C1 N2 V2 W1 (No. 38), under biaxial strain of +1.5% in the (001) plane by PBEsol => longest V bond length in the first coordination shell 2.128 Å, out-of-plane strain normal to (001) -0.756 %
Mg4SSeTe2 (Cm) by PET-MAD-S 1.6 (machine-learned potential) => atomic volume 28.8 A^3/atom
fcc Ru by PBE => bulk modulus 308 GPa; vs measured: Ru (P63/mmc): bulk modulus = 316 GPa
Sr2TiSnO6 (strontium titanium tin oxide) (No. 123), at a pressure of 4 GPa by PBE => atomic volume 12.7 A^3/atom
geikielite (MgTiO3) (R-3), -3% uniaxial strain along [11-20] by PBEsol => average transverse strain 0.963 %
Y3Sc4GaN8 (yttrium scandium gallium nitride) (No. 47) by LDA (remark: doubtful: the gap is so narrow that the bands may be crossed or inverted) => calculated E_g 0.04 eV
ScTaO4 (scandium tantalum oxide) (No. 65), same cell size and shape as AlTaO4 by PBE (remark: without LO-TO splitting) => top zone-centre optical mode 947 cm⁻¹
Mg2HgSe2S (Cmc21) by MS2 (remark: doubtful: it includes the strain energy of another functional's geometry) => E_f -0.99 eV atom⁻¹
Al3 As3 In2 P2 (No. 160), under biaxial strain of -1% in the (11-20) plane by MACE-MPA-0 (machine-learned potential) => atomic volume 24.1 A^3/atom
Na2O (sodium oxide) (No. 194) by GW (G0W0 from LDA) => calculated E_g 3.28 eV
TaNbAs2 (Imm2) by LDA => atomic volume 16.8 A^3/atom
Ag2 Br1 Cl3 Cu2 (No. 25) by PBE+D3 (remark: doubtful) => density of electronic states g(E) within roughly 0.2 eV on either side of the Fermi level 0.066 states/eV per atom